r2SCAN on HSE06 geometries predicts that a vacancy of Sn in rutile SnO2 (P42/mnm) (charge -1, spin 1/2, about C1 symmetry, nucleus: Sn with 6 O at 1.92 to 2.25 Å, 3.0 Å from the atom with the most spin) (remark: the state is in doubt; the isotropic part lacks core polarization) has an a_iso(¹¹⁹Sn) of 81.2 MHz and an anisotropic ¹¹⁹Sn hyperfine coupling constant b (A∥ = a + 2b) of 2.63 MHz.